Calculated properties

Within GFN1-xTB (tight binding), PdNi₃Si₄ [Pm] (under biaxial strain of +1.5% in the (001) plane) (remark: doubtful: it relaxed to a cell whose proportions differ from the given one's by over 8%) is found to have a ΔE vs. the undeformed cell of 1.980 meV/atom and a mean in-plane stress σ_∥ (positive = tensile) of 1.750 GPa.